interstitial-type H defect near the interface of a monoclinic ZrO₂(001) layer on non-crystalline SiO₂ (d = 6.8 Å from interface 2 into a-SiO₂, bonding: 1 O (q = +1), 1 Si (q = -1)) was studied in TASK (remark: one site in one model; shallow levels aren't counted; its depth differs with its charge), where its stable charge with the Fermi level at the VBM of monoclinic ZrO2 equals 1 e and its stable charge with the Fermi level at the CBM of monoclinic ZrO2 equals -1 e.